Computed values

| Compound | Symmetry | Case | Theory | Result |
|---|---|---|---|---|
| HfZrAg | P4/nmm | - | r2SCAN | lowest optical phonon at the zone centre (negative if imaginary) 65.59 cm⁻¹ |
| cubic double perovskite Sr<sub>2</sub>AlTaO<sub>6</sub> | - | at p = 5 GPa | PBEsol | lowest optical phonon at the zone centre (negative if imaginary) -50.68 cm⁻¹ |
| γ-InSe | R3m | +3.38% shear strain between [1-100] and [11-20] | vdW-DF2 | lowest optical phonon at the zone centre (negative if imaginary) 35.58 cm⁻¹ |
| n = 2 Ruddlesden–Popper Ba<sub>3</sub>Hf<sub>2</sub>S<sub>7</sub> | - | - | PBEsol | lowest optical phonon at the zone centre (negative if imaginary) 31.87 cm⁻¹ |
| TiAl<sub>2</sub> | Cmmm | applied [100]–[001] shear of +4.5% | EAM (force field) | lowest optical phonon at the zone centre (negative if imaginary) 199.7 cm⁻¹ |
| K<sub>2</sub>TiTeO<sub>6</sub> | Fm-3m | - | r2SCAN | lowest optical phonon at the zone centre (negative if imaginary) 171.6 cm⁻¹; mean electronic relative permittivity 4.924; long-wavelength refractive index (mean over directions) 2.219; birefringence (extraordinary less ordinary index) 0.000 |
| Ba<sub>2</sub>SrMg | P4/mmm | - | PET-MAD-S 1.6 (machine-learned potential) | lowest optical phonon at the zone centre (negative if imaginary) 48.26 cm⁻¹ |
| TiIn<sub>3</sub> | I4/mmm | - | optB88-vdW | lowest optical phonon at the zone centre (negative if imaginary) 70.61 cm⁻¹ |